Computed values

compound; symmetry; case; functional; D(E) averaged from about 0.4 eV below to about 0.4 eV above EF [states/eV per atom]
Ba2GaHg3Sr2; Pm; 2 + 2 superlattice; rMS-RPBEl; 0.845